First-principles data

calcite-type iron(III) borate / r2SCAN+U / largest altermagnetic splitting: 0.37 eV / mean altermagnetic splitting: 0.059 eV / lead of the best altermagnetic order over the best other: 38.2 meV per magnetic atom
CsCoO2 (Fdd2) / r2SCAN+U / largest altermagnetic splitting: 0.36 eV / mean altermagnetic splitting: 0.045 eV / lead of the best altermagnetic order over the best other: 67.9 meV per magnetic atom
copper(II) metasilicate (Pnma) / r2SCAN+U / largest altermagnetic splitting: 0.18 eV / mean altermagnetic splitting: 0.024 eV / lead of the best altermagnetic order over the best other: 1.6 meV per magnetic atom
cobalt(II) pyrovanadate (Fdd2) / r2SCAN+U / largest altermagnetic splitting: 0.29 eV / mean altermagnetic splitting: 0.044 eV / lead of the best altermagnetic order over the best other: 0.2 meV per magnetic atom
BaCoO2 (I-42d) / r2SCAN / largest altermagnetic splitting: 0.02 eV / mean altermagnetic splitting: 0.003 eV / lead of the best altermagnetic order over the best other: 6.5 meV per magnetic atom
FeTiO3F (Cc) / r2SCAN+U / largest altermagnetic splitting: 0.68 eV / mean altermagnetic splitting: 0.120 eV / lead of the best altermagnetic order over the best other: 17.9 meV per magnetic atom
CeAgCl6 (P21/c) / r2SCAN+U / largest altermagnetic splitting: 0.08 eV / mean altermagnetic splitting: 0.014 eV / lead of the best altermagnetic order over the best other: 1.1 meV per magnetic atom
CuBeO2 (P42/mmc) / r2SCAN+U / largest altermagnetic splitting: 0.86 eV / mean altermagnetic splitting: 0.242 eV / lead of the best altermagnetic order over the best other: 2.4 meV per magnetic atom
NiFeHTeO6 (P21) / r2SCAN+U / largest altermagnetic splitting: 0.22 eV / mean altermagnetic splitting: 0.038 eV / lead of the best altermagnetic order over the best other: 0.7 meV per magnetic atom
InCrO3 (Pnma) / r2SCAN / largest altermagnetic splitting: 0.07 eV / mean altermagnetic splitting: 0.014 eV / lead of the best altermagnetic order over the best other: 3.4 meV per magnetic atom
Li2V3O5 (P41) / r2SCAN+U / largest altermagnetic splitting: 0.23 eV / mean altermagnetic splitting: 0.037 eV / lead of the best altermagnetic order over the best other: 31.9 meV per magnetic atom
NiAs-type manganous oxide / r2SCAN+U / largest altermagnetic splitting: 0.76 eV / mean altermagnetic splitting: 0.100 eV / lead of the best altermagnetic order over the best other: 2.4 meV per magnetic atom
LiNbO3-type FeScO3 / r2SCAN / largest altermagnetic splitting: 0.11 eV / mean altermagnetic splitting: 0.023 eV / lead of the best altermagnetic order over the best other: 73.5 meV per magnetic atom
Cr2WO4Cl4 (I41/amd) / r2SCAN+U / largest altermagnetic splitting: 0.27 eV / mean altermagnetic splitting: 0.045 eV / lead of the best altermagnetic order over the best other: 2.7 meV per magnetic atom
Cu3MnScHfO6 (P6322) / r2SCAN+U / largest altermagnetic splitting: 0.05 eV / mean altermagnetic splitting: 0.007 eV / lead of the best altermagnetic order over the best other: 0.1 meV per magnetic atom
ferric fluoride (P6322) / r2SCAN+U / largest altermagnetic splitting: 0.29 eV / mean altermagnetic splitting: 0.037 eV / lead of the best altermagnetic order over the best other: 37.1 meV per magnetic atom
KCoO2 (I-42d) / r2SCAN / largest altermagnetic splitting: 0.04 eV / lead of the best altermagnetic order over the best other: 72.2 meV per magnetic atom
V4O5 (P41) / r2SCAN+U / largest altermagnetic splitting: 0.19 eV / mean altermagnetic splitting: 0.037 eV / lead of the best altermagnetic order over the best other: 0.0 meV per magnetic atom
PbCuO2 (Imma) / r2SCAN+U / largest altermagnetic splitting: 0.31 eV / mean altermagnetic splitting: 0.054 eV / lead of the best altermagnetic order over the best other: 9.5 meV per magnetic atom
dimolybdenum pentoxide (Cccm) / r2SCAN+U / largest altermagnetic splitting: 1.03 eV / mean altermagnetic splitting: 0.312 eV / lead of the best altermagnetic order over the best other: 3.0 meV per magnetic atom
MnFeF6 (C2/c) / r2SCAN+U / largest altermagnetic splitting: 0.22 eV / lead of the best altermagnetic order over the best other: 1.9 meV per magnetic atom
LiNi2O(PO4) (Cc) / r2SCAN+U / largest altermagnetic splitting: 0.44 eV / mean altermagnetic splitting: 0.081 eV / lead of the best altermagnetic order over the best other: 0.1 meV per magnetic atom
GeTcO4 (I41md) / r2SCAN / largest altermagnetic splitting: 0.80 eV / mean altermagnetic splitting: 0.162 eV / lead of the best altermagnetic order over the best other: 20.4 meV per magnetic atom
YMoO3 (R3c) / r2SCAN+U / largest altermagnetic splitting: 0.14 eV / mean altermagnetic splitting: 0.030 eV / lead of the best altermagnetic order over the best other: 14.7 meV per magnetic atom